First-principles data

According to r2SCAN, the (121) surface of thallium nickelate (Pnma) (top layer O, then 3 O) has a Δz of surface O (positive away from the slab center) of -0.18 Å.
According to r2SCAN, the (40-1) surface of NiCr2Se4 (C2/m) (top layer Se, then Cr, Se and Ni) has a Δz of surface Se (positive away from the slab center) of -0.09 Å.
According to r2SCAN, the (001) surface of CaPtCuSi2 (I-4m2) (top layer a half-occupied layer of Ca, then Si) has a Δz of surface Ca (positive away from the slab center) of -0.26 Å.
According to r2SCAN, the (110) surface of LiRhIn2 (Fm-3m) (ending in LiRhIn2 over LiRhIn2) has a Δz of surface Li (positive away from the slab center) of 0.47 Å, a Δz of surface Rh (positive away from the slab center) of -0.16 Å and a Δz of surface In (positive away from the slab center) of 0.07 Å.
According to r2SCAN, the (110) surface of RhH (Fm-3m) (ending in half a plane of RhH over RhH) has a Δz of surface Rh (positive away from the slab center) of -0.20 Å and a Δz of surface H (positive away from the slab center) of -0.21 Å.
According to r2SCAN, the (110) surface of LaZn4 (Cmcm) (top layer Zn, then La) has a Δz of surface Zn (positive away from the slab center) of -0.46 Å.
At the r2SCAN+rVV10 level, the (001) surface of Y5Fe2Te2 (Cmcm) (top layer Te, then Y) shows a Δz of surface Te (positive away from the slab center) of -0.06 Å.
According to r2SCAN, the (110) surface of MgNi2O4 (I4_1/a) (top layer a half-occupied layer of Mg, then O) has a Δz of surface Mg (positive away from the slab center) of -0.72 Å.